Calculated properties

With HSE06 on r2SCAN geometries, we obtain for an O atom (bonded to 1 In, 1 Ga and 2 Zn; 3.14 Å from the defect) at an O vacancy (charge +2; the missing O was bonded to 1 In and 3 Zn; nearest metals Zn at 2.0 Å, Zn at 2.1 Å, In at 2.3 Å, Zn at 2.6 Å and In at 3.2 Å) in amorphous-phase InGaZnO4 (remark: such values missed their lab check; a learned potential made the glass) an electric quadrupole coupling constant C_Q of the O-17 nucleus of -2.28 MHz.